a bilayer of α-In2Se3-type Ga2Te3 (fourfold side down) sliding from AbBcA BcCaB to AbBcA CaAbC stacking, sites lettered from the bottom, anions in capitals by optB86b-vdW (remark: not checked against measurements; rough, as the gap is nearly or fully closed; a layer's own planes slip at some shifts, so it may keep its form only by symmetry; sensitive to the choice of valence shells) => interlayer binding energy (in AbBcA BcCaB stacking) 22.11 meV/Å²